formula  case  functional  remark  quadrupole coupling C_Q of ⁷¹Ga [MHz]  field-gradient asymmetry η
amorphous InGaZnO<sub>4</sub>  Ga atom (bonded to 5 O; 3.80 Å from the defect) at an O vacancy holding one H (charge +1; as H on metal; the missing O was bonded to 2 In and 1 Ga; nearest metals Ga at 1.8 Å, In at 2.2 Å, In at 3.0 Å, Ga at 3.7 Å and Ga at 3.7 Å)  r2SCAN  such values missed their lab check; a learned potential made the glass  14.0  0.47